Calculated properties

binary-encounter-Bethe (BEB) theory on G0W0 levels//ωB97X-D3(BJ) predicts that gaseous BeMe2 (name: dimethylberyllium) (remark: not checked against measurements) has a total electron-impact ionization cross section at 12 eV of 0.178 Å², a total electron-impact ionization cross section at 15 eV of 1.15 Å², a total electron-impact ionization cross section at 20 eV of 3.31 Å², a total electron-impact ionization cross section at 30 eV of 6.19 Å², a total electron-impact ionization cross section at 50 eV of 8.28 Å² and a total electron-impact ionization cross section at 70 eV of 8.58 Å².

binary-encounter-Bethe (BEB) theory on G0W0 levels//ωB97X-D3(BJ) gives gaseous SiMe3(O2CH) (name: (formato)trimethylsilane) (remark: not checked against measurements) a total electron-impact ionization cross section at 12 eV of 0.226 Å², a total electron-impact ionization cross section at 15 eV of 1.56 Å², a total electron-impact ionization cross section at 20 eV of 5.44 Å², a total electron-impact ionization cross section at 30 eV of 11.3 Å², a total electron-impact ionization cross section at 50 eV of 16.3 Å² and a total electron-impact ionization cross section at 70 eV of 17.5 Å².

binary-encounter-Bethe (BEB) theory on G0W0 levels//ωB97X-D3(BJ) predicts that gaseous CF2BrI (name: bromodifluoroiodomethane) (remark: not checked against measurements) has a total electron-impact ionization cross section at 12 eV of 0.598 Å², a total electron-impact ionization cross section at 15 eV of 2.37 Å², a total electron-impact ionization cross section at 20 eV of 5.07 Å², a total electron-impact ionization cross section at 30 eV of 8.93 Å², a total electron-impact ionization cross section at 50 eV of 12.0 Å² and a total electron-impact ionization cross section at 70 eV of 12.6 Å².

binary-encounter-Bethe (BEB) theory on G0W0 levels//ωB97X-D3(BJ) predicts that gaseous TaF5(py) (name: pentafluoro(pyridine)tantalum) (remark: not checked against measurements) has a total electron-impact ionization cross section at 12 eV of 0.154 Å², a total electron-impact ionization cross section at 15 eV of 1.06 Å², a total electron-impact ionization cross section at 20 eV of 4.86 Å², a total electron-impact ionization cross section at 30 eV of 11.7 Å², a total electron-impact ionization cross section at 50 eV of 18.5 Å² and a total electron-impact ionization cross section at 70 eV of 21.0 Å².